Task: estimate the MACE-MPA-0+D3(BJ) (machine-learned potential) result for ordered Sn0.25Ge0.25Si0.5O2 in P2/m (+2.4% biaxial strain parallel to (001)).
Answer: mean atomic volume 9.6 A^3/atom